Calculated properties

Task: estimate the r²SCAN result for orthorhombic AgCu₃ in Pmma.
Answer: resistivity times mean free path along worst axis 8.29 ×10⁻¹⁶ Ω m²

Task: estimate the r²SCAN result for tetragonal InRh₂Nb₂ in P4/mbm.
Answer: resistivity times mean free path along worst axis 16.4 ×10⁻¹⁶ Ω m²